At the PBEsol level, Sc2ON in #141 shows a shear modulus μ of 149 GPa and a tensile modulus of 360 GPa.
At the r2SCAN+U level, FeCrO3 in #161 shows a shear modulus μ of 108 GPa and a tensile modulus of 279 GPa.
At the r2SCAN+rVV10 level, Li4HgSn3F18 in #148 shows a shear modulus μ of 30 GPa and a tensile modulus of 77 GPa.
At the r2SCAN+U+rVV10 level, Tl4Cu11Sn3O18 in #12 shows a shear modulus μ of 32 GPa and a tensile modulus of 81 GPa.
According to r2SCAN+rVV10, Na2VCl6 in #148 has a shear modulus μ of 10 GPa and a tensile modulus of 24 GPa.
According to r2SCAN, olivine-type Ca2SiS4 has a shear modulus μ of 21 GPa and a tensile modulus of 54 GPa.
According to r2SCAN, LuO in #225 has a shear modulus μ of 70.6 GPa and a tensile modulus of 184 GPa.
According to r2SCAN, K2(NO2)(NO3) in #1 has a shear modulus μ of 5 GPa and a tensile modulus of 14 GPa.